DFT results

compound & space group & case & functional & result \\
\hline
hexagonal Mo1 S8 W3 & P$\bar{6}$m2 & (0001) in-plane biaxial strain of +0.75% & CHGNet 0.3.0+D3(BJ) (machine-learned potential) & strain energy per atom 1.323 meV/atom; avg. in-plane stress (+ = tension) 1.609 GPa \\
NbWSe3Te & P3m1 & +3% biaxial strain in the (0001) plane & r2SCAN+rVV10 & mean atomic volume 23.8 Å^3/atom \\